Computed values

1. W3Pd2 (space group I4/mmm, tetragonal), ε_biax = +3% in the (110) plane, all other strains zero: LDA calculated energy band gap 0.00 eV
2. ZrIr7 (space group Fm-3m): PBEsol D(E) averaged from about 0.2 eV below to about 0.2 eV above E_F 0.732 states/eV per atom, G_VRH 199.8 GPa, Young's modulus E in the Hill approximation 501.2 GPa, C11 541.6 GPa, C12 238.5 GPa, C44 240.5 GPa
3. Fr2PtF6 (space group Fm-3m): PET-MAD-S 1.6 (machine-learned potential) (remark: without LO-TO splitting) highest Γ-point phonon frequency 559 cm⁻¹
4. Ag2CdSiS2Se2 (space group C2, monoclinic), under uniaxial strain of -0.8% in the [010] direction: r2SCAN calculated minimum direct energy gap 1.224 eV
5. V2FeNi3 (space group P4/mmm, tetragonal), keeping the Mn2FeNi3 lattice: PBEsol D(E) averaged from about 0.2 eV below to about 0.2 eV above E_F 0.830 states/eV per atom, near-E_F spin polarization 1.85 %, largest local magnetic moment (spin contribution) 2.271 Bohr magnetons, magnetocrystalline anisotropy energy (positive for an easy axis) 0.027 meV per atom, magnetocrystalline anisotropy energy per unit volume (positive values favor an easy axis) 0.403 MJ/m³, orbital contribution to the magnetic moment of the most magnetic element 0.047 Bohr magnetons
6. CoPtAl2 (space group P2_1, monoclinic): HISS calculated energy band gap 0.00 eV
7. Mg4LaAl3 (space group P4/mmm), -1% biaxial strain in the (100) plane: PBEsol D(E) averaged from about 0.2 eV below to about 0.2 eV above E_F 0.383 states/eV per atom, total energy per atom referenced to zero strain 1.222 meV per atom, avg. in-plane stress (+ = tension) -0.871 GPa
8. Ga2Al4As3Sb3 (space group P3m1, trigonal): r2SCAN strong-absorption edge at α = 10 × 10⁴ cm⁻¹ 2.189 eV, 589 nm reflectivity 35.13 %, refractive index n (λ = 589 nm) 3.869, absorption index k at 589 nm 0.391, refractive index n (λ = 193 nm) 1.101, absorption index k at 193 nm 2.539
9. Mo2Au (space group I4/mmm, tetragonal), under 15 GPa pressure: r2SCAN D(E) averaged from about 0.2 eV below to about 0.2 eV above E_F 0.639 states/eV per atom, mean Fermi velocity ⟨v_F⟩ 6.038 10⁵ m/s
10. Ba3ZrTi2O9 (space group P-3m1, trigonal): r2SCAN effective mass of electrons 0.66 m₀
11. SnGeC4 (space group P3m1): r2SCAN calculated energy band gap 0.00 eV
12. LiNaBi2Se4 (space group P2/m, monoclinic): r2SCAN ρ_calc 6.188 g/cm³, mean nearest-neighbour distance 2.935 angstrom, unit cell dimension a 7.213 angstrom, cell parameter along the b axis 4.163 angstrom, lattice parameter c 7.235 angstrom, β angle of the conventional unit cell 109.4 degrees